DFT results

Within r2SCAN+rVV10, the matlockite-type CaHBr(001)/B1 MgO(100) interface is found to have a work of separation of 0.26 J/m², a shortest distance across of 3.22 Å and an interface dipole of -0.13 eV.
Within r2SCAN+rVV10, the cubic Ir(110)/orthorhombic InS(100) interface is found to have a shortest distance across of 2.23 Å and an interface dipole of -0.64 eV.
Within r2SCAN with HSE06 band edges, PdGe on CdS(000-1) (remark: this method failed a lab check: a barrier's change between two contacts on one III–V crystal; this method failed a lab check: a barrier's change between two nitrides or other such compounds on Si or Ge) is found to have an electron barrier of 0.32 eV and a hole barrier of 1.84 eV.
the cubic LaZn(110)/tetragonal TaO2(110) interface was studied in r2SCAN+rVV10, where its work of separation equals 2.04 J/m², its shortest distance across equals 2.40 Å and its contact potential equals -0.35 eV.